Calculations on a Si monovacancy near the interface between Si₂N₂O and Si(001) (5.0 Å into the Si from interface 2, at a site bonded to 4 Si) with HSE06 (remark: one site in one model; its rebonding leaves an atom further out short of a bond) yield a total spin magnetization in charge state +2 of 0.00 μB and a shortest Si-Si distance across the vacancy in charge state +2 of 2.39 angstrom.

With r2SCAN with HSE06 band edges, we obtain for bismuth substituting for niobium (BiNb) in ζ-Nb₂O₅ (remark: spin-orbit coupling matters here, and is left out; the host's gap is unsure) a trap level E_t − E_v (0/2-) of 2.34 eV and a trap depth E_c − E_t (0/2-) of 1.72 eV.